Computed values

[r2SCAN+D4] InGa3Se4 in P21/m: calculated largest eigenvalue gap in the neighborhood of the Fermi level = 1.213 eV, calculated HOMO-LUMO energy gap ΔE_HL = 1.213 eV
[PET-OMat-S (machine-learned potential)] trigonal CuFeOSe in P3m1, #156, (11-20) facet, 7.0 Å slab (remark: not the ground state): E_surf = 0.36 J/m2
[HSE06 hybrid DFT] MgTaNbO6 in P-421m, (101) surface, 8.4 Å film: valence band maximum below the vacuum level = 8.87 eV
[PBEsol+D3(BJ)] orthorhombic Ga2AlSb3 in Imm2, #44, (1 0 0) facet, 4.3 Å slab: valence band maximum below the vacuum level = 4.83 eV
[DFT (PBE)] tetragonal GaSb in I-4m2, #119, (1 0 0) facet, 16.6 Å slab: electronic density of states near the Fermi level (within about 0.2 eV) = 0.437 states/eV per atom
[DFT (PBE)] orthorhombic AgBiO2 in Pmc21, #26, (1 1 0) facet, 10.6 Å slab: avg. NN distance r_NN = 2.180 Å, slab thickness d between the centres of the outermost atoms = 9.460 Å, minimum interatomic distance = 2.055 Å
[rVV10+SOC] D022 NbAl3, (1 0 0) facet, 7.7 Å slab: electron work function = 4.46 eV
[MACE-MPA-0 (machine-learned potential)] cubic Ga4AsN3 in P-43m, #215, neutral As monovacancy, 32-atom supercell, elemental reference states: E_form = 0.32 eV
[MACE-MPA-0+D3(BJ) (machine-learned potential)] monoclinic NbVO5 in Cm, #8, (0 1 0) facet, 9.2 Å slab: E_surf = 0.75 J/m2
[revPBE+D3(BJ)] trigonal Ga4Se3S in P3m1, #156, neutral H interstitial, 32-atom supercell, elemental reference states (remark: doubtful: it includes the strain energy of another functional's geometry): E_form = 1.43 eV
[vdW-DF-cx] MgZn5O6 in P3m1, Cu substituting for Zn (site 4 of 5), 1 in 15: total spin magnetic moment of the cell = 1 μB, highest spin moment of any atom = 0.549 μB
[HSE06@PBE] quartz-type GeO2, (0001) facet, 5.7 Å slab: calculated VBM–CBM gap = 3.85 eV [expt.: bulk GeO2 (hexagonal, quartz type, P3121): band gap 6.6 eV]
[rev-vdW-DF2] trigonal WMoSeTe3 in P3m1, #156, neutral F interstitial, periodic cell with 24 atoms (remark: doubtful: the moment doesn't fit the electron count, so bands are partly filled on this k-mesh): total spin magnetic moment of the cell = 0.558 μB, highest spin moment of any atom = 0.107 μB
[DFT (PBEsol)] tetragonal CuO in P42/mmc, #131, (1 0 1) facet, 10.3 Å slab: calculated VBM–CBM gap = 0.00 eV
[DFT (PBE)] tetragonal Na5Li3F8 in I4/mmm, #139: reciprocal of the direction-averaged inverse hole effective mass = 2.424 m_e
[DFT (PBEsol)] hcp Co in P63/mmc: cell parameter a = 2.454 Å, c lattice constant = 3.964 Å, density = 9.469 g/cm³, avg. NN distance r_NN = 2.436 Å, average distance between Co and its 12 nearest neighbours = 2.445 Å [expt.: a = 2.51, c = 4.1 Å (α, hcp), density 8.8 g/cm³ (hcp, 298 K)]
[DFT (PBE)] θ-TaN in P-6m2, (11-20) surface, 4.4 Å film: E_surf = 3.16 J/m2
[r2SCAN meta-GGA] cubic CoCu2 in Fm-3m, #225, (3 1 1) facet, 4.9 Å slab: net magnetization = 0.64 μB per atom
[rVV10] graphite (C) in P63/mmc, #194, O on a lattice site (site 1 of 2), 1/36 substitution (remark: doubtful): total spin magnetic moment of the cell = 0.218 μB, highest spin moment of any atom = 0.020 μB
[DFT (PBE)] orthorhombic Pb2ZrTiO6 in Imm2, #44: average distance between Ti and its 6 nearest neighbours = 2.014 Å
[HSE06 hybrid DFT] rhombohedral Al2CS in R3m, #160, (11-20) facet, 5.2 Å slab: calculated VBM–CBM gap = 0.76 eV
[DFT (PBEsol)] rhombohedral Al2NP in R3m, #160, (11-20) facet, 3.4 Å slab: valence band maximum below the vacuum level = 5.92 eV
[HSEsol] monoclinic ScGaYAlN4 in Pm, #6: calculated VBM–CBM gap = 2.93 eV
[DFT (PBEsol)] trigonal MgPb2Br6 in P-31m, #162: C33 = 42.12 GPa, C44 = 18.82 GPa, highest Γ-point phonon frequency of the simulation cell = 202.2 cm-1, Hill-averaged Poisson ratio = 0.344, longitudinal wave velocity of the polycrystalline aggregate = 2.972 km s⁻¹, polycrystalline transverse sound velocity = 1.448 km s⁻¹